Simulation summary

Q: What does r2SCAN give for tetragonal Rb2KScF6?
A: The strongest infrared line is 461 cm-1, the strongest infrared line's intensity is 1088 km/mol, the total infrared intensity is 2327 km/mol and the highest polar longitudinal frequency is 544 cm-1.

Task: estimate the r2SCAN result for BaLa2Ti3O10 (space group Cmcm).
Answer: strongest infrared line 126 cm-1, strongest infrared line's intensity 2457 km/mol, total infrared intensity 24112 km/mol and highest polar longitudinal frequency 880 cm-1

Q: What does r2SCAN give for tetragonal YBi2O4Cl (space group P4/mmm, No. 123)?
A: The strongest infrared line is 285 cm-1, the strongest infrared line's intensity is 4228 km/mol, the total infrared intensity is 6975 km/mol and the highest polar longitudinal frequency is 554 cm-1.

Q: What does r2SCAN give for orthorhombic Li2SiO3 (space group Cmc21, No. 36)?
A: The strongest infrared line is 1035 cm-1, the strongest infrared line's intensity is 610 km/mol, the total infrared intensity is 3480 km/mol and the highest polar longitudinal frequency is 1147 cm-1.